Crystal & Symmetry & Case & Functional & Calculated VBM–CBM gap [eV] & lab value \\
\hline
ordered In₀.₅Ga₀.₅As & P3m1 & fixed InGaSb₂ cell & PBE+D3(BJ) & 0.00 & In0.5Ga0.5As (alloy): band gap = 0.8 eV (polycrystal, 100 K, direct, n = 5e16 to 2.5e18 cm-3, photoconductivity) \\
ordered HfPtSe₁.₅S₂.₅ & - & atomically thin sheet, biaxially strained in plane by +1.5% & HSE06@PBE & 1.75 & - \\
HgGa2S4 & Aem2 & - & hybrid DFT (HSE06) & 2.12 & HgGa2S4 (phase not stated): band gap = 2.84 eV (direct) \\
BaTiO3 & Amm2 & at 9 GPa & DFT (PBE) & 2.00 & BaTiO3 (P4mm): band gap = 3.3 eV (n-type) \\